At the DFT (PBE) level, YRe2(111) surface (Fd-3m) shows an electron work function of 2.64 eV.
According to VASP (PBEsol with hybrid band edges), WSe2–WS2 alloy (30% WS2) doped with Ta to 10^20.7 cm⁻³, grown at 1100 °C, anion share 0.7 and a hydrogen partial pressure of 10^−4 bar, with a post-growth anneal at 550 °C (remark: hydrogen from H2 or its compound with the anion, whichever gives it the lower chemical potential) has a log10 of the p-type carrier density in 1/cm³ of 20.70, a log10 of the solubility limit in cm⁻³ of 20.75 and a dopant supersaturation of -0.0322 eV.
At the VASP (PBEsol with hybrid band edges) level, SiGe alloy (Ge fraction: 5%, dopant: B, doping level: 10^15.4/cm³, growth temperature: 700 °C) (remark: an upper limit) shows a log₁₀(compensating charge density/cm⁻³) of 12.
At the DFT (r2SCAN) level, Lu3InS6 (R3) shows a net spin moment of 0.00 Bohr magnetons per atom.